DFT results

We ran DFT (r2SCAN) on Li3O6Ta2V [Cmcm, #63] and found that its magnetic moment is 0.00 μB/atom.
When CuGa6Ni3 [P3m1, #156] is calculated with DFT (r2SCAN), the magnetic moment is 0.00 μB/atom.
When CoTm2Y [Pnma, #62] is calculated with DFT (r2SCAN) (remark: 4f moments left out; the magnetic order is undecided), the magnetic moment is 0.00 μB/atom.
We ran r²SCAN+U on As2O8SrV2 [P4bm, #100] and found that its magnetic moment is 0.00 μB/atom.